First-principles data

With r2SCAN, we obtain for tetragonal CaZrP2 (I41/amd) a crystal density of 3.82 g/cc, an E_compound − E_competing phases of 75 meV per atom, a cohesive energy of 5.05 eV/atom and a DOS at the Fermi level of 0.09 per eV per atom. As measured, NiP2 (Pa-3) has a density of 4.86 g/cm³ (pyrite, 298 K). Calculations on cubic nickel diphosphide (Pa-3) with r2SCAN yield a crystal density of 4.98 g/cc, an E_compound − E_competing phases of 10 meV per atom, a cohesive energy of 4.23 eV/atom and a DOS at the Fermi level of 0.06 per eV per atom.